Compound  Symmetry  Case  Functional  Remark  Result  experiment
fluorite-type NiSi<sub>2</sub>  -  -  MS2  -  density of states within about 0.4 eV of the Fermi energy 0.285 states/eV per atom  -
tetragonal NbRuBa<sub>2</sub>O<sub>6</sub>  P4/mmm  N-for-O substitution (N<sub>O</sub>) (next to 2 Nb), with 8.33% nitrogen  revPBE  -  density of states within about 0.4 eV of the Fermi energy 0.284 states/eV per atom; degree of spin polarisation around E<sub>F</sub> -18.04 %  -
fcc Ir  -  -  DFT-PBE  -  density of states within about 0.4 eV of the Fermi energy 1.001 states/eV per atom; arithmetic mean of the Voigt and Reuss shear moduli 221.2 GPa; VRH-averaged elastic modulus E 548.5 GPa; single-crystal elastic constant C11 590.6 GPa; single-crystal elastic constant C12 231.1 GPa; single-crystal elastic constant C44 254.2 GPa  shear modulus = 210 GPa (fcc, 298 K, annealed), Young's modulus = 517 GPa (polycrystal, annealed), C11 = 600 GPa (fcc, 298 K, adiabatic), C12 = 242 GPa (fcc, 298 K), C44 = 256 GPa (single crystal, 300 K)
trigonal Al<sub>2</sub>Ga<sub>4</sub>N<sub>5</sub>P  P3m1  -  r2SCAN+rVV10  -  density of states within about 0.4 eV of the Fermi energy 0.039 states/eV per atom  -
tetragonal CuSn<sub>2</sub>CdO<sub>4</sub>  P4mm  -  r2SCAN+D3(BJ)  -  density of states within about 0.4 eV of the Fermi energy 0.211 states/eV per atom  -
trigonal VTiZrN<sub>3</sub>  P3m1  Cl-for-N substitution (Cl<sub>N</sub>) (next to 3 Ti and 3 V), with 16.7% chlorine  DFT-PBEsol  -  density of states within about 0.4 eV of the Fermi energy 0.530 states/eV per atom  -
δ-CuTi  -  neutral Ti on the Cu site (Ti<sub>Cu</sub>), 32-atom simulation cell  DFT-PBEsol  -  density of states within about 0.4 eV of the Fermi energy 1.165 states/eV per atom  -
trigonal Sn<sub>2</sub>S<sub>2</sub>SeTe  P3m1  neutral vacancy on the Se sublattice (V<sub>Se</sub>), 24-atom simulation cell  RPBE+D3  -  density of states within about 0.4 eV of the Fermi energy 0.261 states/eV per atom  -
CsCl-type AlIr  -  neutral Al on the Ir site (Al<sub>Ir</sub>), 64-atom simulation cell  DFT-PBEsol  doubtful  density of states within about 0.4 eV of the Fermi energy 0.253 states/eV per atom  -
tetragonal IrWO<sub>4</sub>  P-42<sub>1</sub>m  -  DFT (LDA)  -  density of states within about 0.4 eV of the Fermi energy 0.462 states/eV per atom  -
trigonal Ag<sub>2</sub>F  P-3m1  N-for-F substitution (N<sub>F</sub>), on 1 of 9 sublattice sites  WC  doubtful  density of states within about 0.4 eV of the Fermi energy 0.196 states/eV per atom  -
C16 RhZr<sub>2</sub>  -  Ni-for-Rh substitution (Ni<sub>Rh</sub>), on 1 of 8 sublattice sites  DFT-r2SCAN  -  density of states within about 0.4 eV of the Fermi energy 1.189 states/eV per atom  -
tetragonal Al<sub>2</sub>NiPt  I4/mmm  -  DFT-PBEsol  -  density of states within about 0.4 eV of the Fermi energy 0.413 states/eV per atom  -
rhombohedral AlTi<sub>3</sub>C  R-3m  N-for-C substitution (N<sub>C</sub>), on 1 of 7 sublattice sites  r2SCAN+D3(BJ)-ATM  -  density of states within about 0.4 eV of the Fermi energy 0.659 states/eV per atom  -
tetragonal ZnLaO<sub>2</sub>  P4/mmm  -  DFT-PBEsol  -  density of states within about 0.4 eV of the Fermi energy 0.253 states/eV per atom  -
orthorhombic Na<sub>3</sub>InO<sub>2</sub>  Pmmm  Cd-for-In substitution (Cd<sub>In</sub>), on 1 of 4 sublattice sites  DFT-r2SCAN  -  density of states within about 0.4 eV of the Fermi energy 0.199 states/eV per atom  -
tetragonal Ga<sub>2</sub>Zr<sub>3</sub>  P4/mbm  Cd-for-Ga substitution (Cd<sub>Ga</sub>), on 1 of 12 sublattice sites  DFT-PBEsol  -  density of states within about 0.4 eV of the Fermi energy 1.086 states/eV per atom  -
trigonal GeSe<sub>2</sub>  P-3m1  P-for-Se substitution (P<sub>Se</sub>), with 25% phosphorus  rev-vdW-DF2  -  density of states within about 0.4 eV of the Fermi energy 0.346 states/eV per atom  -
cubic Sn<sub>4</sub>Ag<sub>4</sub>AuCu<sub>7</sub>  P-43m  -  r2SCAN+rVV10  -  density of states within about 0.4 eV of the Fermi energy 0.215 states/eV per atom  -
Cs  Im-3m  -  SCAN  -  density of states within about 0.4 eV of the Fermi energy 1.155 states/eV per atom  -
HfZrSe2Te2  P2/m  S substituting for Te, 1 in 8  rVV10  -  density of states within about 0.4 eV of the Fermi energy 0.215 states/eV per atom  -
PdPtTe2  Pmmm  Ag substituting for Pd, 12.5% Ag  DFT-PBE  -  density of states within about 0.4 eV of the Fermi energy 0.238 states/eV per atom  -
rhombohedral ordered Sn<sub>0.375</sub>Ge<sub>0.625</sub>  R3  Al-for-Ge substitution (Al<sub>Ge</sub>) (next to 4 Ge), on 1 of 20 sublattice sites  rev-vdW-DF2  -  density of states within about 0.4 eV of the Fermi energy 0.394 states/eV per atom  -
orthorhombic TiSe  Pnma  neutral vacancy on the Ti sublattice (V<sub>Ti</sub>), 32-atom simulation cell  DFT-r2SCAN  -  density of states within about 0.4 eV of the Fermi energy 0.659 states/eV per atom  -